{"compound": "gaseous AsCl2Br", "method": "PBE0-D3(BJ)", "magnitude of the dipole moment [D]": 1.43, "highest occupied molecular orbital (HOMO) energy [eV]": -8.43, "calculated HOMO–LUMO gap [eV]": 6.25, "zero-point vibrational energy (ZPVE) [kJ/mol]": 9.1, "standard absolute molar entropy, 298 K [J/(mol K)]": 347, "strongest infrared absorption peak, harmonic wavenumber [cm⁻¹]": 391}
{"compound": "gaseous [InH2Br]2", "method": "PBE0-D3(BJ)", "magnitude of the dipole moment [D]": 0.03, "highest occupied molecular orbital (HOMO) energy [eV]": -8.05, "calculated HOMO–LUMO gap [eV]": 6.69, "zero-point vibrational energy (ZPVE) [kJ/mol]": 71.4, "standard absolute molar entropy, 298 K [J/(mol K)]": 419, "strongest infrared absorption peak, harmonic wavenumber [cm⁻¹]": 556}
{"compound": "gaseous Ta4F20", "system": "from the crystal with space group C2/m, 1 formula unit per primitive cell", "method": "rev-vdW-DF2", "net dipole moment [D]": 0.00, "average length of the Ta–F bonds [Å]": 1.941}
{"compound": "neutral V atom interacting with a neutral Ba atom in vacuum", "system": "μ < 0 if Ba is δ−, lowest-energy electronic solution found", "method": "scalar-relativistic r2SCAN", "dipole moment function μ(R) at R = 1.3 Å [D]": 0.39, "dipole moment function μ(R) at R = 1.4 Å [D]": 0.57, "dipole moment function μ(R) at R = 1.5 Å [D]": 0.64, "dipole moment function μ(R) at R = 1.6 Å [D]": 0.80, "dipole moment function μ(R) at R = 1.8 Å [D]": 4.84, "dipole moment function μ(R) at R = 2 Å [D]": 4.69}
{"compound": "gaseous RhHF5", "method": "ωB97X-D3(BJ)", "remark": "a species has a lower, rearranged form", "permanent electric dipole moment (μ) [D]": 2.24}
{"compound": "gaseous MnF3", "method": "PBE0-D3(BJ)", "magnitude of the dipole moment [D]": 1.39, "highest occupied molecular orbital (HOMO) energy [eV]": -9.75, "calculated HOMO–LUMO gap [eV]": 5.01, "zero-point vibrational energy (ZPVE) [kJ/mol]": 16.3, "standard absolute molar entropy, 298 K [J/(mol K)]": 314, "strongest infrared absorption peak, harmonic wavenumber [cm⁻¹]": 780}
{"compound": "gaseous Si(OMe)3(OEt)", "system": "name: ethoxytrimethoxysilane", "method": "ωB97M-V without VV10//ωB97X-D3(BJ)", "magnitude of the dipole moment [D]": 0.24}
{"compound": "gaseous Zn(C14H28N3OS)2 (C14H28N3OS has SMILES CC(C)N(C(=O)N=C([S-])N(C(C)C)C(C)C)C(C)C)", "system": "from the crystal with space group P21, 2 formula units per primitive cell", "method": "rev-vdW-DF2", "net dipole moment [D]": 3.37, "lowest harmonic vibrational frequency [cm⁻¹]": 11, "average length of the Zn–O bonds [Å]": 2.002, "average length of the Zn–S bonds [Å]": 2.274}
{"compound": "gaseous Mo(SiH2ClO)ClF4", "method": "ωB97X-D3(BJ)", "permanent electric dipole moment (μ) [D]": 3.69}
{"compound": "gaseous InH3(PH3)", "system": "name: trihydrido(phosphine)indium", "method": "ωB97M-V without VV10//ωB97X-D3(BJ)", "magnitude of the dipole moment [D]": 3.81}
{"compound": "gaseous Se(NMe2)", "method": "PBE0-D3(BJ)", "magnitude of the dipole moment [D]": 2.76, "highest occupied molecular orbital (HOMO) energy [eV]": -5.78, "calculated HOMO–LUMO gap [eV]": 3.23, "zero-point vibrational energy (ZPVE) [kJ/mol]": 214.3, "standard absolute molar entropy, 298 K [J/(mol K)]": 327, "strongest infrared absorption peak, harmonic wavenumber [cm⁻¹]": 3010}
{"compound": "gaseous W(CO)3(NH3)", "system": "name: amminetricarbonyltungsten", "method": "ωB97M-V without VV10//ωB97X-D3(BJ)", "magnitude of the dipole moment [D]": 10.68}
{"compound": "gaseous In(C7H9O2)3 (C7H9O2 has SMILES CC(=O)C1=C([O-])CCC1)", "system": "from the crystal with space group P21/c, 4 formula units per primitive cell, hypothetical packing copied from the Al analogue", "method": "rev-vdW-DF2", "net dipole moment [D]": 0.57, "average length of the In–O bonds [Å]": 2.167}
{"compound": "an isolated pair of neutral N and Au atoms", "system": "lowest electronic state found, positive if the Au end is positive", "method": "scalar-relativistic r2SCAN", "dipole moment function μ(R) at R = 1.8 Å [D]": 2.18}
{"compound": "neutral N atom interacting with a neutral Ta atom in vacuum", "system": "μ < 0 if Ta is δ−, lowest-energy electronic solution found", "method": "scalar-relativistic r2SCAN", "dipole moment function μ(R) at R = 0.5 Å [D]": -1.12, "dipole moment function μ(R) at R = 0.6 Å [D]": -0.59, "dipole moment function μ(R) at R = 0.7 Å [D]": -1.32, "dipole moment function μ(R) at R = 0.8 Å [D]": -3.68, "dipole moment function μ(R) at R = 0.9 Å [D]": 0.05, "dipole moment function μ(R) at R = 1 Å [D]": -1.92}
{"compound": "gaseous LiMe", "method": "PBE0-D3(BJ)", "magnitude of the dipole moment [D]": 5.66, "highest occupied molecular orbital (HOMO) energy [eV]": -5.03, "calculated HOMO–LUMO gap [eV]": 3.95, "zero-point vibrational energy (ZPVE) [kJ/mol]": 87.2, "standard absolute molar entropy, 298 K [J/(mol K)]": 226, "strongest infrared absorption peak, harmonic wavenumber [cm⁻¹]": 434}
{"compound": "gaseous NbBr3", "method": "PBE0-D3(BJ)", "μD [D]": 0.94, "highest occupied molecular orbital energy [eV]": -6.30, "calculated HOMO-LUMO gap [eV]": 2.71, "zero-point vibrational energy (ZPVE) [kJ/mol]": 5.9, "S⦵ at 298 K [J/(mol K)]": 384}
{"compound": "neutral Li atom interacting with a neutral Sc atom in vacuum", "system": "μ < 0 if Sc is δ−, lowest-energy electronic solution found", "method": "scalar-relativistic r2SCAN", "dipole moment function μ(R) at R = 0.07 Å [D]": 1.55, "dipole moment function μ(R) at R = 0.1 Å [D]": 1.47, "dipole moment function μ(R) at R = 0.125 Å [D]": 1.42, "dipole moment function μ(R) at R = 0.15 Å [D]": 1.35, "dipole moment function μ(R) at R = 0.2 Å [D]": 0.66, "dipole moment function μ(R) at R = 0.25 Å [D]": 0.54}
{"compound": "gaseous AlC5H15N2, the monomer of Al2(NMe2)4(Me)2", "system": "from the crystal with space group P21/c, 4 formula units per primitive cell, hypothetical packing copied from the Ga analogue, an ordered model of a disordered crystal", "method": "rev-vdW-DF2", "net dipole moment [D]": 0.15}
{"compound": "neutral Kr atom interacting with a neutral Mo atom in vacuum", "system": "μ < 0 if Mo is δ−, lowest-energy electronic solution found", "method": "scalar-relativistic r2SCAN", "dipole moment function μ(R) at R = 2.2 Å [D]": -3.80, "dipole moment function μ(R) at R = 2.4 Å [D]": -3.24, "dipole moment function μ(R) at R = 2.6 Å [D]": -2.65, "dipole moment function μ(R) at R = 2.8 Å [D]": -2.09, "dipole moment function μ(R) at R = 3 Å [D]": -1.59, "dipole moment function μ(R) at R = 3.25 Å [D]": -1.08}
{"compound": "gaseous GeF3I", "system": "name: trifluoroiodogermane", "method": "ωB97M-V without VV10//ωB97X-D3(BJ)", "magnitude of the dipole moment [D]": 2.62}
{"compound": "gaseous AsMe2(SH)", "method": "PBE0-D3(BJ)", "magnitude of the dipole moment [D]": 1.51, "highest occupied molecular orbital (HOMO) energy [eV]": -7.03, "calculated HOMO–LUMO gap [eV]": 6.49, "zero-point vibrational energy (ZPVE) [kJ/mol]": 218.9, "standard absolute molar entropy, 298 K [J/(mol K)]": 355, "strongest infrared absorption peak, harmonic wavenumber [cm⁻¹]": 590}
{"compound": "gaseous AlH2(CH2CHCH2)", "method": "PBE0-D3(BJ)", "μD [D]": 1.57, "highest occupied molecular orbital energy [eV]": -6.88, "calculated HOMO-LUMO gap [eV]": 6.02, "zero-point vibrational energy (ZPVE) [kJ/mol]": 218.9, "S⦵ at 298 K [J/(mol K)]": 306}
{"compound": "gaseous CHFBrI", "system": "name: bromofluoroiodomethane", "method": "ωB97M-V without VV10//ωB97X-D3(BJ)", "magnitude of the dipole moment [D]": 1.10}